Calculated properties

## NaCl-type yttrium monosulfide
r2SCAN meta-GGA results
mean Bader charge on yttrium atoms: 1.73 e
mean Bader charge on sulfur atoms: -1.73 e

## HgS (Pmn21)
r2SCAN+rVV10 results
mean Bader charge on mercury atoms: 0.59 e
mean Bader charge on sulfur atoms: -0.59 e

## La5Pd2As (I4/mcm, tetragonal)
r2SCAN meta-GGA results
mean Bader charge on lanthanum atoms: 1.07 e
mean Bader charge on palladium atoms: -1.77 e
mean Bader charge on arsenic atoms: -1.84 e

## Sc2IrPd3Si4 (P-4m2, tetragonal)
r2SCAN meta-GGA results
mean Bader charge on scandium atoms: 1.65 e
mean Bader charge on iridium atoms: -1.65 e
mean Bader charge on palladium atoms: -1.27 e
mean Bader charge on silicon atoms: 0.54 e

## Sc2TiNi4Si4 (Immm)
r2SCAN meta-GGA results
mean Bader charge on scandium atoms: 1.56 e
mean Bader charge on titanium atoms: 1.39 e
mean Bader charge on nickel atoms: -0.61 e
mean Bader charge on silicon atoms: -0.52 e

## Ca2PaPuN4 (P2/m, monoclinic)
r2SCAN meta-GGA results
mean Bader charge on calcium atoms: 1.45 e
mean Bader charge on protactinium atoms: 2.42 e
mean Bader charge on plutonium atoms: 1.81 e
mean Bader charge on nitrogen atoms: -1.78 e

## ScNi5B2 (Immm, orthorhombic)
r2SCAN meta-GGA results
mean Bader charge on scandium atoms: 1.68 e
mean Bader charge on nickel atoms: -0.18 e
mean Bader charge on boron atoms: -0.40 e

## Sr6ON2F3 (C2/m, monoclinic)
r2SCAN meta-GGA results
mean Bader charge on strontium atoms: 1.42 e
mean Bader charge on oxygen atoms: -1.56 e
mean Bader charge on nitrogen atoms: -2.00 e
mean Bader charge on fluorine atoms: -0.91 e

## ScMnRhPd (F-43m)
r2SCAN meta-GGA results
mean Bader charge on scandium atoms: 1.61 e
mean Bader charge on manganese atoms: 0.68 e
mean Bader charge on rhodium atoms: -1.22 e
mean Bader charge on palladium atoms: -1.07 e

## KSc(SeO3)2 (Pnma, orthorhombic)
r2SCAN meta-GGA results
mean Bader charge on potassium atoms: 0.88 e
mean Bader charge on scandium atoms: 2.18 e
mean Bader charge on selenium atoms: 2.08 e
mean Bader charge on oxygen atoms: -1.20 e

## Ca2MgPtO6 (P2_1/c, monoclinic)
r2SCAN meta-GGA results
mean Bader charge on calcium atoms: 1.61 e
mean Bader charge on magnesium atoms: 1.76 e
mean Bader charge on platinum atoms: 1.95 e
mean Bader charge on oxygen atoms: -1.15 e

## CaMnHf2N4 (Cmcm, orthorhombic)
r2SCAN meta-GGA results
mean Bader charge on calcium atoms: 1.49 e
mean Bader charge on manganese atoms: 1.12 e
mean Bader charge on hafnium atoms: 2.33 e
mean Bader charge on nitrogen atoms: -1.81 e

## C14H14FeO7 (P2_1, monoclinic)
r2SCAN+rVV10 results
mean Bader charge on iron atoms: 0.88 e
mean Bader charge on hydrogen atoms: 0.06 e
mean Bader charge on carbon atoms: 0.46 e
mean Bader charge on oxygen atoms: -1.17 e

## C16H8S4Se4 (P-1, triclinic)
r2SCAN+rVV10 results
mean Bader charge on carbon atoms: -0.22 e
mean Bader charge on hydrogen atoms: 0.09 e
mean Bader charge on selenium atoms: 0.39 e
mean Bader charge on sulfur atoms: 0.30 e

## Ba3OSeS (P2_1/m, monoclinic)
r2SCAN+rVV10 results
mean Bader charge on barium atoms: 1.44 e
mean Bader charge on oxygen atoms: -1.41 e
mean Bader charge on selenium atoms: -1.47 e
mean Bader charge on sulfur atoms: -1.45 e

## La2Pt6CuB (R-3m)
r2SCAN meta-GGA results
mean Bader charge on lanthanum atoms: 1.69 e
mean Bader charge on platinum atoms: -0.64 e
mean Bader charge on copper atoms: 0.11 e
mean Bader charge on boron atoms: 0.36 e

## K2Mg3H8 (C2/m, monoclinic)
r2SCAN meta-GGA results
mean Bader charge on potassium atoms: 0.82 e
mean Bader charge on magnesium atoms: 1.67 e
mean Bader charge on hydrogen atoms: -0.83 e

## Sr2PbHfO6 (P2_1/c, monoclinic)
r2SCAN meta-GGA results
mean Bader charge on strontium atoms: 1.63 e
mean Bader charge on lead atoms: 2.15 e
mean Bader charge on hafnium atoms: 2.68 e
mean Bader charge on oxygen atoms: -1.35 e

## SrIr3Si2 (Imma, orthorhombic)
r2SCAN meta-GGA results
mean Bader charge on strontium atoms: 1.41 e
mean Bader charge on iridium atoms: -1.19 e
mean Bader charge on silicon atoms: 1.08 e

## Ni5Cu (P-6m2)
r2SCAN meta-GGA results
mean Bader charge on nickel atoms: -0.01 e
mean Bader charge on copper atoms: 0.03 e

## MnHBr4 (P-1, triclinic)
r2SCAN+U+rVV10 results
mean Bader charge on manganese atoms: 1.42 e
mean Bader charge on hydrogen atoms: 0.24 e
mean Bader charge on bromine atoms: -0.41 e

## Cr2MoO8 (Cmm2)
r2SCAN+U+rVV10 results
mean Bader charge on chromium atoms: 2.15 e
mean Bader charge on molybdenum atoms: 2.91 e
mean Bader charge on oxygen atoms: -0.90 e

## TaP4 (C2/c, monoclinic)
r2SCAN meta-GGA results
mean Bader charge on tantalum atoms: 1.42 e
mean Bader charge on phosphorus atoms: -0.35 e

## V2Ni9As (P4/mmm, tetragonal)
r2SCAN meta-GGA results
mean Bader charge on vanadium atoms: 1.16 e
mean Bader charge on nickel atoms: -0.22 e
mean Bader charge on arsenic atoms: -0.29 e

## RbAlThTe4 (P2_1/m, monoclinic)
r2SCAN+rVV10 results
mean Bader charge on rubidium atoms: 0.82 e
mean Bader charge on aluminum atoms: 2.01 e
mean Bader charge on thorium atoms: 2.06 e
mean Bader charge on tellurium atoms: -1.22 e

## Cr3Rh (Pm-3n, cubic)
r2SCAN meta-GGA results
mean Bader charge on chromium atoms: 0.50 e
mean Bader charge on rhodium atoms: -1.49 e

## Zr3VTe8 (C2/m, monoclinic)
r2SCAN+rVV10 results
mean Bader charge on zirconium atoms: 1.74 e
mean Bader charge on vanadium atoms: 1.17 e
mean Bader charge on tellurium atoms: -0.80 e

## La2Zn3In5 (Ibam, orthorhombic)
r2SCAN meta-GGA results
mean Bader charge on lanthanum atoms: 1.44 e
mean Bader charge on zinc atoms: -0.34 e
mean Bader charge on indium atoms: -0.37 e

## La2NiGe2 (C2/m, monoclinic)
r2SCAN meta-GGA results
mean Bader charge on lanthanum atoms: 1.42 e
mean Bader charge on nickel atoms: -0.64 e
mean Bader charge on germanium atoms: -1.10 e

## Ag2RhF5 (Cmcm, orthorhombic)
r2SCAN meta-GGA results
mean Bader charge on silver atoms: 0.79 e
mean Bader charge on rhodium atoms: 1.69 e
mean Bader charge on fluorine atoms: -0.65 e

## C14H12CuN2O10 (P-1)
r2SCAN+rVV10 results
mean Bader charge on nitrogen atoms: -1.32 e
mean Bader charge on hydrogen atoms: 0.39 e
mean Bader charge on copper atoms: 1.21 e
mean Bader charge on carbon atoms: 0.65 e
mean Bader charge on oxygen atoms: -1.24 e

## Sc3Pd2Al7 (R-3m, rhombohedral)
r2SCAN meta-GGA results
mean Bader charge on scandium atoms: 1.47 e
mean Bader charge on palladium atoms: -2.70 e
mean Bader charge on aluminum atoms: 0.14 e